Calculated properties

TASK on r2SCAN geometries predicts that ZnO (hexagonal, P63mc) with 2.78% Ce occupancy on the Zn site (1.2×10²¹ cm⁻³) (periodic array of neutral dopants, at the undoped r2SCAN lattice, site symmetry m, no spin-orbit coupling) (remark: not checked against measurements; another form is close in energy, and other methods may prefer it) has a mean energy of the lowest majority-spin Ce f level in the conduction band (above the valence band edge) of 3.09 eV, a bottom of the lowest majority-spin Ce f level in the conduction band (above the valence band edge) of 2.96 eV, a top of the lowest majority-spin Ce f level in the conduction band (above the valence band edge) of 3.19 eV, a filling of the lowest majority-spin Ce f level in the conduction band of 94 % and a share on Ce of the lowest majority-spin Ce f level in the conduction band of 90 %.